| Formula | Space group | Theory | Remark | Result |
|---|---|---|---|---|
| BaIn₂Te₂Se₂ | No. 5 | BEEF-vdW | - | transverse elastic wave velocity in the polycrystal 1.542 km s⁻¹; θ_D from elastic constants 153.5 K |
| MoPd | No. 51 | r2SCAN | - | transverse elastic wave velocity in the polycrystal 3.013 km s⁻¹; θ_D from elastic constants 407.0 K |
| Cs4MoWO4S4 | C2 | SevenNet-l3i5 (machine-learned potential) | - | transverse elastic wave velocity in the polycrystal 1.049 km s⁻¹; θ_D from elastic constants 109.5 K |
| ordered CsK₀.₅Rb₀.₅AuP | No. 6 | SevenNet-l3i5 (machine-learned potential) | - | transverse elastic wave velocity in the polycrystal 0.915 km s⁻¹; θ_D from elastic constants 94.61 K |
| Pd10ZnHg | C2/m | MACE-MPA-0 (machine-learned potential) | - | transverse elastic wave velocity in the polycrystal 1.888 km s⁻¹; θ_D from elastic constants 252.6 K |
| Sr4S2BrCl3 | Cm | PBEsol | - | transverse elastic wave velocity in the polycrystal 1.718 km s⁻¹; θ_D from elastic constants 182.1 K |
| VWRhPd | No. 47 | HSE12 | - | transverse elastic wave velocity in the polycrystal 3.300 km s⁻¹; θ_D from elastic constants 454.6 K |
| Ca6HfSe7S | I4mm | MACE-MPA-0 (machine-learned potential) | - | transverse elastic wave velocity in the polycrystal 2.658 km s⁻¹; θ_D from elastic constants 290.6 K |
| Li9BiSb2 | Immm | PET-OMAD-S (machine-learned potential) | - | transverse elastic wave velocity in the polycrystal 2.291 km s⁻¹; θ_D from elastic constants 290.8 K |
| ordered Sr₀.₅Ca₁.₅SnO₄ | No. 6 | rigid-ion Morse (force field) | - | transverse elastic wave velocity in the polycrystal 3.487 km s⁻¹; θ_D from elastic constants 484.7 K |
| Cd₃HgZn₂Te₅Se | No. 8 | Stillinger-Weber (force field) | - | transverse elastic wave velocity in the polycrystal 1.821 km s⁻¹; θ_D from elastic constants 193.3 K |
| Mn₂Fe₂Ni | No. 107 | PBEsol | doubtful | transverse elastic wave velocity in the polycrystal 3.525 km s⁻¹; θ_D from elastic constants 531.8 K |
| Fe5CoAl3Si3 | Imm2 | MACE-MPA-0 (machine-learned potential) | - | transverse elastic wave velocity in the polycrystal 4.506 km s⁻¹; θ_D from elastic constants 676.2 K |
| MgHgTeSe | Cm | SevenNet-0 (machine-learned potential) | - | transverse elastic wave velocity in the polycrystal 1.486 km s⁻¹; θ_D from elastic constants 156.9 K |
| Lu₂ScCo₃C₆ | No. 5 | MACE-MPA-0 (machine-learned potential) | - | transverse elastic wave velocity in the polycrystal 3.621 km s⁻¹; θ_D from elastic constants 536.0 K |
| BaEu₄La | No. 123 | PBEsol | - | transverse elastic wave velocity in the polycrystal 1.264 km s⁻¹; θ_D from elastic constants 122.5 K |
| ScAgS2 | C2 | PBEsol | - | transverse elastic wave velocity in the polycrystal 2.243 km s⁻¹; θ_D from elastic constants 282.1 K |
| RbKCd2Cl4Br2 | I4/mmm | AM05 | - | transverse elastic wave velocity in the polycrystal 1.872 km s⁻¹; θ_D from elastic constants 200.9 K |
| B33 HfPt | - | PBEsol | - | transverse elastic wave velocity in the polycrystal 1.899 km s⁻¹; θ_D from elastic constants 241.9 K |
| InAsSSe₃ | No. 1 | PBEsol | - | transverse elastic wave velocity in the polycrystal 1.464 km s⁻¹; θ_D from elastic constants 161.9 K |
| Ta₂W₃Mn | No. 166 | PBEsol | - | transverse elastic wave velocity in the polycrystal 2.235 km s⁻¹; θ_D from elastic constants 297.3 K |
| Nb₆SnIr | No. 200 | LDA | - | transverse elastic wave velocity in the polycrystal 2.851 km s⁻¹; θ_D from elastic constants 369.6 K |
| IrRh₅Co₄ | No. 65 | r2SCAN | not the ground state; doubtful | transverse elastic wave velocity in the polycrystal 2.899 km s⁻¹; θ_D from elastic constants 410.0 K |
| Zr8Pt2AgAu | I4/mmm | PET-OMat-S (machine-learned potential) | - | transverse elastic wave velocity in the polycrystal 2.162 km s⁻¹; θ_D from elastic constants 262.6 K |
| ordered In₀.₁₂₅Ga₀.₃₇₅Al₀.₅Sb | No. 160 | r2SCAN | - | transverse elastic wave velocity in the polycrystal 2.543 km s⁻¹; θ_D from elastic constants 270.8 K |
| ordered KCaI₀.₅Br₂.₅ | No. 38 | PET-OMat-S+D3(BJ) (machine-learned potential) | - | transverse elastic wave velocity in the polycrystal 1.463 km s⁻¹; θ_D from elastic constants 152.6 K |
| Sc₄PdPt₃Zn₂ | No. 8 | MACE-MPA-0 (machine-learned potential) | - | transverse elastic wave velocity in the polycrystal 1.847 km s⁻¹; θ_D from elastic constants 234.9 K |
| ordered Hf₀.₅Zr₀.₅VSn | No. 63 | SevenNet-0 (machine-learned potential) | doubtful: it relaxed to a cell whose proportions differ from the given one's by over 8% | transverse elastic wave velocity in the polycrystal 1.613 km s⁻¹; θ_D from elastic constants 198.3 K |
| MgAgPdAu | No. 47 | HSE06 | - | transverse elastic wave velocity in the polycrystal 2.074 km s⁻¹; θ_D from elastic constants 271.2 K |
| In₂ZrF₆ | No. 12 | PBEsol | - | transverse elastic wave velocity in the polycrystal 1.322 km s⁻¹; θ_D from elastic constants 164.2 K |
| Cs₅HBrF₃ | No. 8 | PBEsol | - | transverse elastic wave velocity in the polycrystal 1.261 km s⁻¹; θ_D from elastic constants 132.8 K; harmonic average of the effective mass of holes over crystal directions 1.150 m₀ |
| ordered K₁.₅Na₁.₅H₂F | No. 8 | SevenNet-0 (machine-learned potential) | - | transverse elastic wave velocity in the polycrystal 2.541 km s⁻¹; θ_D from elastic constants 319.3 K |